crystal  symmetry  case  functional  remark  work function Φ [eV]
Ag5Se2S  Imm2  (100) surface, thickness t = 8.8 Å  LDA  doubtful: the cells may differ in a second way, such as a distortion that only some of them made, so their differences needn't come from the stated change  5.5
Co3Ni  Pm-3m  (111) surface, thickness t = 10.0 Å  rev-vdW-DF2  -  5.3
Ta2NbAsP2  Amm2  (010) surface, thickness t = 19.9 Å  vdW-DF  -  4.3
Sc5Fe  C2/m  (110) surface, thickness t = 12.2 Å  MS-PBEl  -  2.7
MoPt  P4/mmm  (101) surface, thickness t = 9.0 Å  HSE06  -  5.0
Hf2Zn2Ga  Cmmm  (110) surface, thickness t = 8.0 Å  optB88-vdW  -  4.0
AuSn5Sb4  I4/mmm  (100) surface, 4.2 Å film  HISS  doubtful  4.6
Nb4VGa3  I4/mcm  (101) surface, thickness t = 4.4 Å  r2SCAN  -  3.9